Calculated properties

Q: What does LAK with a full core hole on r2SCAN geometries give for an O atom (neighbours Ga at 1.83 Å (which has 4 O), Zn at 2.03 Å (4 O), In at 2.17 Å (5 O)) in a-InGaZnO4 (low density, 4.75 g/cc) (pristine, quenched model 7, 1 eV broadening, energies calibrated against the measured ZnO peak) (remark: not checked against measurements; a learned potential made the glass)?
A: The O K-edge peak absorption cross section (single peak) is 1.08 Mb.

Task: estimate the HSE06 at r2SCAN's lattice result for phosphorus replacing silicon neighboring chlorine replacing carbon (P_Si–Cl_C) in 4H-SiC (4H polytype, charge +1, Cs symmetry, local vibrational mode: the 2nd highest of 3, mostly of atoms other than the defect's P, in a phonon gap) (remark: its lab check passed, but had no case like this).
Answer: harmonic vibrational wavenumber 682 cm-1

Task: estimate the PBEsol on r2SCAN geometries result for silicon diffusing by the vacancy mechanism in tetragonal Ru2Al3 (I4/mmm) (initial configuration Si on Ru site plus V(Ru), ground-state pair has Si shifted to the Al site) (remark: not checked against measurements; may not be converged with the cell's size; the host rearranges differently round the pair and the lone vacancy).
Answer: E_b(solute–vacancy), with E_b > 0 for attraction 1.15 eV

Task: estimate the rev-vdW-DF2 result for the reaction Al(EtCp)Cl* → Al(EtCp)* + Cl* on Al-terminated Ni2Al3(10-11) (remark: this method puts whole depositions too far uphill).
Answer: Δ_rE for separately adsorbed species -0.25 eV

Q: What does PBEsol ΔSCF on r2SCAN+rVV10 geometries give for an N atom (bonded to 2 H and N) of intact adsorbed N2H4 on unpassivated germanium (100) in the p(2×2) tilted-dimer structure (surface coverage 0.78 nm⁻²) (remark: less sure, as electrons probably drifted into a level that the hole pulls down)?
A: The binding energy E_b of the nitrogen 1s level with respect to the vacuum level of the surface without adsorbates (calibrated to one measured line) is 405.21 eV.

Q: What does PBEsol on HSE06 geometries give for an interstitial platinum atom (Pt_i) in wurtzite GaN (P63mc) (charge +3, spin 1/2, about C1 symmetry, nucleus: Ga with 4 N at 1.82 to 2.09 Å and 1 Pt at 2.40 Å, 2.4 Å from the atom with the most spin) (remark: this charge is never the stable one)?
A: The ⁶⁹Ga quadrupolar coupling constant C_Q is -58.5 MHz and the site spin magnetisation (Voronoi-cell integration) is -0.002 electrons.

Task: estimate the ωB97M-V/C-PCM//B3LYP-D4 result for the hydrolytic breaking of the Si-Si bond by aqueous acid (H3O⁺) in silicon modeled as the cluster Si(SiH3)2F-SiH3 (microsolvated by 3 additional waters, etchant at 1 mol L⁻¹, second alternative to the lowest-energy path found, associative mechanism) (remark: this method missed its lab check; probably too high, as the hydronium must stay beside the bond).
Answer: maximum Gibbs energy rise from the reactants or any minimum to a later transition state at 25 °C 201.0 kJ mol⁻¹

Q: What does r2SCAN+rVV10 give for a supported Zn2 cluster on the bare (10-10) facet of ZnO in the wurtzite (B4) structure (unreacted with the surface) (remark: this method missed its lab check)?
A: The E_upright/heaped − E_flat is 0.51 eV.

Q: What does r2SCAN ΔSCF on r2SCAN+rVV10 geometries give for a C atom (in C5H16NSi2; bonded to 3 H and Si; one of 5 alike) of reacted SiMe3(NHSiMe3) (split into C5H16NSi2 (on Pt) and CH3 (on Pt)) on pristine Pt(111) (surface coverage 0.94 nm⁻²) (remark: its lab check passed, but had no case like this; other products may be lower)?
A: The E_B(C 1s) (E_F = 0, calibrated to one experimental line) is 283.56 eV.

Task: estimate the HSE06 on r2SCAN+rVV10 geometries result for wurtzite Al0.75Sc0.25N carrying Hf on the cation sublattice at 4.17% site occupancy and C on the anion sublattice at 4.17% site occupancy (zero stress, single Al34Sc12Hf2C2N46 SQS, homogeneous polarization switching via the nonpolar h-BN-like phase).
Answer: theoretical band gap (at the transition state) 2.6 eV

Task: estimate the binary-encounter-Bethe (BEB) theory on G0W0 levels//ωB97X-D3(BJ) result for gaseous Cr(C2H4)(CO)5 (name: pentacarbonyl(ethylene)chromium) (remark: not checked against measurements).
Answer: peak value of the total electron ionisation cross-section Q_ion 24.9 Å² and incident electron energy at maximum ionization cross section 89 eV

Q: What does r2SCAN+rVV10 on rescaled r2SCAN geometries give for an interstitial bromine atom (Br_i) in tetragonal Ti2N (P42/mnm) (Br at its most stable position, relative to Br2 gas) (remark: not checked against measurements)?
A: The energy of solution ΔE_sol (ZPE not included) is 3.65 eV and the solution energy E_sol with r²SCAN ZPE is 3.68 eV.